## ordered Sn0.5Ge0.5O2(010) [Cmmm], 9.8 Å film
GGA-PBEsol results
mean distance to the nearest neighbour: 1.935 Å
distance between the film's outermost nuclei: 9.031 Å
shortest distance between two atoms: 1.849 Å

## scheelite-type yttrium vanadate(001) [I41/a], 11.1 Å film
r²SCAN results
mean distance to the nearest neighbour: 1.817 Å
distance between the film's outermost nuclei: 10.18 Å
shortest distance between two atoms: 1.697 Å